{"compound": "excess K atom in non-crystalline Si2N2O", "system": "Fermi level at the middle of the band gap", "method": "r2SCAN+rVV10 on r2SCAN geometries", "remark": "not checked against measurements; a learned potential made the glass; the guest binds to a flaw of the glass in some cells", "most stable charge state [e]": 1}